DFT results

HSEsol predicts that Ag2ZnCdInGa (Pm) (periodic 1/1 multilayer) has a calculated band gap of 0.00 eV.